When the Cr_La defect in hexagonal lanthana (space group P-3m1) (spin state with total moment 1 μB for defect charge +2 and 2 μB for defect charge +1) is calculated with r²SCAN (remark: this method missed its lab check), the transition level above valence band (+2/+1) is 1.03 eV and the transition level below conduction band (+2/+1) is 3.20 eV.
When an In atom (bonded to 6 O at 2.09 to 2.58 Å) in amorphous oxide with a metal composition of In:Ga:Zn = 10:1:1 (defect-free quenched configuration #6) is calculated with LAK on r2SCAN geometries (remark: such values missed their lab check, which had only other elements; a learned potential made the glass), the quadrupole coupling C_Q of ¹¹⁵In is 284 MHz.
We ran r2SCAN + Kubo-Greenwood on PBEsol geometries on Ta randomly substituted for Ti in orthorhombic titanium disilicide (space group Fddd) (c = 2.9/100 per lattice site, or 9% relative to Ti sites only, static ions, directional average) (remark: the extrapolation to zero broadening is over 20% unsure; may be somewhat high, as the method gives the perfect crystal a resistivity too) and found that its residual resistivity is 4.2 μΩ cm and its residual resistivity per defect concentration is 1.5 μΩ cm per % of sites.
We ran RPBE//rev-vdW-DF2 on SiH3N(CH3)2(ads) → N(CH3)2(ads) + SiH3(ads) on the Si-terminated (10-12) surface of TaSi2 at a CH3O precoverage of 7.9 nm⁻² (simulation cell of 1.53 nm² in the surface plane) (remark: the layer has a lower arrangement that the search missed; the surface itself rearranges; counts from the reactant's rearranged layer; the top may be too high, as its layer is in a higher form than the reactant's; the search may have missed a lower arrangement of the layer; may include a further rebuilding of the surface; only an estimate, as no saddle converged; it binds differently on the clean surface) and found that its energy of the transition state less that on the clean surface, both relative to the gas is 3.28 eV.
We ran DD-r2SCAN + one-dimensional multiphonon theory with HSE06 coupling on the B_Si–C_N pair in beta-silicon nitride (space group P6_3/m) (at the N site with 3 Si neighbors (average distance 1.73 Å), spin moment 0 μB in the 0 charge state and 1 μB in the -1 charge state) (remark: from an extrapolated curve; depends on where the coupling is taken; such values missed their lab check badly, and real capture can be far faster) and found that its direct multiphonon capture cross-section at 300 K (electron capture at charge 0) is 7.1e-16 cm².
We ran r²SCAN on the S_N–V_Ga pair in alpha-gallium nitride (spin state with total moment 1 μB for defect charge -1 and 0 μB for defect charge -2) (remark: such barriers missed their lab check, and real ones can be far lower) and found that its classical capture barrier from the configuration-coordinate curves (electron capture at charge -1) is 0.07 eV, its Marcus capture barrier (electron capture at charge -1) is 0.16 eV and its Marcus capture barrier (hole capture at charge -2) is 0.51 eV.
We ran LDA on the NbOI2-type TiOI2 monolayer (relaxed from a polar initial structure) (remark: not checked against measurements) and found that its lattice constant along the metal-oxygen chain axis is 3.689 Å and its lattice constant along the halogen-bridged axis is 7.640 Å.
When the ligand transfer Cl* + BBr3 → Br* + BClBr2, which hands Br to a top Mg atom (originally bonded to 5 Cl) on MgCl2 (10-14) surface (lateral cell area of 1.56 nm²) is calculated with HSE06-D3(BJ)//r2SCAN+rVV10 (remark: r2SCAN+rVV10 missed its lab check on barriers; a lower path may exist; the saddle may be that of another motion), the activation barrier (from the adsorbed state) is 1.37 eV, the transition-state energy (relative to the separated reactants) is 0.53 eV, the reverse barrier (from an intermediate) is 1.24 eV and the overall barrier (largest rise from any state to a later one, desorption included) is 1.37 eV.
When interstitial N paired with Al substituting for Ru in hexagonal ruthenium (space group P6_3/mmc) (separated by 1.99 Å, 2 host atoms adjacent to both, 5 Ru around N, 96-site supercell) is calculated with PBEsol on rescaled r2SCAN geometries (remark: not checked against measurements; the interaction reaches far, so further shells and periodic images may matter), the binding energy (positive if they attract) is 0.397 eV.
We ran r2SCAN+rVV10 on monoclinic (P21/c) HfO2 with Lu on 6.25% of the cation sites and compensating vacancies on 1.56% of the O sites (clamped to the polar phase's (111) plane at +2% biaxial strain, in its own lowest orientation, one quasi-random Hf30Lu2O63 cell) and found that its density is 10.426 g/cm³ and its effective polar phonon frequency is 337 cm-1.
We ran HISS on S on O's site in HfZrO4 (space group Pc) (on the O site with 1 Hf + 2 Zr neighbours at a mean 2.11 Å, net spin 0 μB at charge 0 and 1 μB at charge -1, in a metastable form at charge 0) (remark: such values missed their lab check) and found that its relaxation energy (charge 0, from the geometry of charge -1) is 0.91 eV, its Huang Rhys factor (charge 0, from the geometry of charge -1) is 18, its effective phonon energy (charge 0, along the 0/-1 configuration coordinate) is 42 meV and its effective phonon energy (charge -1, along the 0/-1 configuration coordinate) is 37 meV.
We ran DD-PBE0 on HSE06 geometries on Si on Ga's site next to a vacancy of Ga in zinc-blende GaP (space group F-43m) (charge 0, spin 1, about Cs symmetry, nucleus: P with 4 Ga at 2.36 to 2.38 Å, 3.84 Å from the atom with the most spin, mean of 2 alike) (remark: the isotropic part lacks core polarization) and found that its isotropic ³¹P hyperfine coupling a is 15.7 MHz and its axial ³¹P hyperfine coupling b (A∥ = a + 2b) is 9.25 MHz.
We ran RPBE on r2SCAN geometries on Ir diffusion via vacancies in tetragonal titanium trialuminide (space group I4/mmm) (initial configuration Ir on Al site plus V(Al), ground-state pair has Ir shifted to the Ti site) (remark: the same calculation in r2SCAN missed its lab check) and found that its activation energy of diffusion at a fixed vacancy concentration is 1.03 eV.
We ran transition-state theory on r2SCAN+rVV10 with RPBE's prefactor on a single Ir adatom on the Ni(100) surface (remark: this method missed its lab check on barriers) and found that its rate per path of hopping in the easiest direction (25 °C) is 3.4e-08 s⁻¹, its rate per path of hopping in the easiest direction (100 °C) is 0.00033 s⁻¹, its rate per path of hopping in the easiest direction (250 °C) is 12 s⁻¹ and its rate per path of hopping in the easiest direction (400 °C) is 3900 s⁻¹.
When Ge on In's site next to N on O's site in bixbyite In2O3 (space group Ia-3) (in its lowest form at each charge) is calculated with HSE06 (remark: not checked against measurements), the relaxation volume (charge 0) is -8.9 Å³, the slope of the formation energy with tensile biaxial strain in the (001) plane (charge 0, minimum over orientations) is 94 meV/%, the slope of the formation energy with tensile biaxial strain in the (001) plane (charge 0, maximum over orientations) is 101 meV/%, the slope of the formation energy with tensile strain under uniaxial stress along [110] (charge 0, minimum over orientations) is 14 meV/% and the slope of the formation energy with tensile strain under uniaxial stress along [110] (charge 0, maximum over orientations) is 49 meV/%.
When In substituting for one Ti atom at a depth of 3.1 Å in Si/Ti-terminated TiSi(210) (axis convention b < c < a) is calculated with rev-vdW-DF2 (remark: this method missed its lab check on pure metals), the substitution energy (In taken from gaseous InH3 minus 3/2 H2, Ti returned to solid Ti) is 1.44 eV and the segregation energy (from the like site 5.1 Å deep, negative if this site is favored) is -0.51 eV.